We ran vdW-DF3-opt1 on a substitutional As impurity at the Ta site in 2H-tantalum(IV) sulfide (P6_3/mmc) (1 out of 8) (remark: doubtful: the cells may differ in a second way, such as a distortion that only some of them made, so their differences needn't come from the stated change) and found that its near-Fermi-level density of states (DOS, window half-width ≈ 0.4 eV) is 0.514 states/eV per atom.
When Al1 As1 Ga5 N5 (Cm) is calculated with HSEsol, the near-Fermi-level density of states (DOS, window half-width ≈ 0.4 eV) is 0.026 states/eV per atom.
We ran LAK on Ni1 Rh1 Ta5 V1 (Pmm2) and found that its near-Fermi-level density of states (DOS, window half-width ≈ 0.4 eV) is 0.777 states/eV per atom.
When a sheet of Nb2Mo3Se10 is calculated with DFT (r2SCAN), the near-Fermi-level density of states (DOS, window half-width ≈ 0.4 eV) is 0.336 states/eV per atom.
We ran DFT (PBEsol) on Hf3UN4 (Pm-3m) and found that its near-Fermi-level density of states (DOS, window half-width ≈ 0.4 eV) is 0.543 states/eV per atom, its polycrystalline shear modulus in the Voigt-Reuss-Hill approximation is 167.9 GPa, its Young's modulus (Voigt–Reuss–Hill average) is 418.9 GPa, its ω_max(Γ) of the simulation cell is 509.1 cm^-1, its formation energy referenced to the Fm-3m phases of UN and HfN is -15.07 meV atom⁻¹ and its Poisson's ratio νH in the Hill approximation is 0.247.
When a substitutional P impurity at the C site in C1 In2 La6 O1 (Fm-3m) (1 out of 4) is calculated with hybrid DFT (HSE06), the near-Fermi-level density of states (DOS, window half-width ≈ 0.4 eV) is 0.400 states/eV per atom.
When a substitutional Sn impurity at the Co site (site 1 of 2) in alpha-dicobalt silicide (1 out of 16) is calculated with DFT (PBEsol), the near-Fermi-level density of states (DOS, window half-width ≈ 0.4 eV) is 0.865 states/eV per atom, the spin polarization around the Fermi energy is -5.82 %, the net μ_spin per cell is 2.431 μB and the maximum local spin moment is 0.293 μB.
When a substitutional Pd impurity at the Co site in Co1 Ir7 (Fm-3m) (1 out of 4) is calculated with hybrid DFT (HSE06), the near-Fermi-level density of states (DOS, window half-width ≈ 0.4 eV) is 0.630 states/eV per atom, the spin polarization around the Fermi energy is -2.35 % and the maximum local spin moment is 2.445 μB.
We ran DFT (r2SCAN) on Sr2ScZrO6 (P21/c) and found that its near-Fermi-level density of states (DOS, window half-width ≈ 0.4 eV) is 0.874 states/eV per atom.
When Nb1 Sc2 Si2 (P4/mbm) is calculated with DFT (PBEsol), the near-Fermi-level density of states (DOS, window half-width ≈ 0.4 eV) is 0.786 states/eV per atom.
We ran AM05 on a neutral Mo vacancy in HfMoCr4 (F-43m) (24-atom cell) and found that its near-Fermi-level density of states (DOS, window half-width ≈ 0.4 eV) is 0.993 states/eV per atom.
When a substitutional Pb impurity at the In site in Ag3 In1 (C2/m) (1 out of 8) is calculated with TM, the near-Fermi-level density of states (DOS, window half-width ≈ 0.4 eV) is 0.313 states/eV per atom.
When a substitutional Zr impurity at the Nb site in C8 Mo1 Nb2 Ta5 (C2/m) (1 out of 4) is calculated with DFT (PBEsol), the near-Fermi-level density of states (DOS, window half-width ≈ 0.4 eV) is 0.329 states/eV per atom.
When a neutral interstitial N atom in Ag4 Cu1 (C2/m) (30-atom host supercell) is calculated with DFT (PBEsol) (remark: doubtful: it relaxed to a cell whose proportions differ from the given one's by over 8%), the near-Fermi-level density of states (DOS, window half-width ≈ 0.4 eV) is 0.268 states/eV per atom.
We ran DFT-LDA on Mn substituting for Co in ScCoTiSi2 (C2/m) (1 in 6) and found that its near-Fermi-level density of states (DOS, window half-width ≈ 0.4 eV) is 0.690 states/eV per atom.
We ran DFT (r2SCAN) on the neutral Pt self-interstitial in Al2 Hf2 Pt1 (P4/mbm) (40-atom host supercell) and found that its near-Fermi-level density of states (DOS, window half-width ≈ 0.4 eV) is 0.302 states/eV per atom.